First-principles data

oxygen vacancy near the GeO2/Ge(001) interface (0.4 Å deep in the a-GeO2 layer measured from interface 1, bonded to 2 Ge) was studied in TASK (remark: one site in one model; shallow levels aren't counted), where its stable charge across the gap of Ge equals 0.00 e.